First-principles data

| formula | space group | case | method | γ_surf [J m-2] |
|---|---|---|---|---|
| CoNiAl2 | Pmm2 | (110) surface, 8.7 Å film | GGA-PBE | 1.33 |